Computed values

Within DFT-r2SCAN, Ti2Ta2Nb2C3 (C2/m) (-0.75% biaxial strain in the (001) plane) is found to have a mean atomic volume of 13.6 Å3/atom.

Within DFT-PBEsol, TiSn2O6 (P-31m) (P-31m order with 67% unlike pairs) is found to have a mean atomic volume of 11.3 Å3/atom.

Sr2CaCoS6 (P21/c, monoclinic) (↑↓↑↓ spin stacking of (001) planes) was studied in DFT-PBEsol, where its mean atomic volume equals 21.0 Å3/atom.

NbRu4Al (F-43m, cubic) was studied in DFT-r2SCAN, where its mean atomic volume equals 15.1 Å3/atom.

Within r2SCAN+D3(BJ), Hf3Zr2VN6 (P3m1, trigonal) is found to have a mean atomic volume of 11.2 Å3/atom.

Within DFT-PBEsol, Zr2Ti2IrCu (P4/mmm, tetragonal) is found to have a mean atomic volume of 16.8 Å3/atom.

Within DFT-PBEsol, Fe2NiPd (P4/nmm, tetragonal) is found to have a mean atomic volume of 12.0 Å3/atom.

C2H6Cl5SeTa (Cmc21, orthorhombic) (ε_biax = +2% in the (001) plane) was studied in r2SCAN+D3(BJ), where its mean atomic volume equals 17.6 Å3/atom.

Within PET-OMAD-S (machine-learned potential), Ta2Zr2S6TeSe (Cm, monoclinic) is found to have a mean atomic volume of 21.9 Å3/atom.

gallium dibromide (GaBr2) (C2/m, monoclinic) was studied in DFT (LDA), where its mean atomic volume equals 28.8 Å3/atom.

RuCoSi (P4/nmm) (+3% biaxial strain in the (001) plane) was studied in DFT-PBEsol, where its mean atomic volume equals 12.3 Å3/atom.

TaPd7 (I4/mmm) was studied in GFN1-xTB (tight binding), where its mean atomic volume equals 15.2 Å3/atom.

Within SevenNet-l3i5+D3(BJ) (machine-learned potential), C8H18N2S4 (C2/m) (remark: doubtful: it relaxed to a cell whose proportions differ from the given one's by over 8%) is found to have a mean atomic volume of 10.0 Å3/atom.

Ti5Ni3 (Im-3m, cubic) was studied in DFT-HSE06, where its mean atomic volume equals 13.9 Å3/atom.

ScTa3 (Fm-3m, cubic) was studied in BEEF-vdW, where its mean atomic volume equals 19.1 Å3/atom.

Within r2SCAN+rVV10+SOC, CoPtNi2Si4 (I4mm, tetragonal) (ε_biax = +1.2% in the (001) plane) is found to have a mean atomic volume of 12.0 Å3/atom.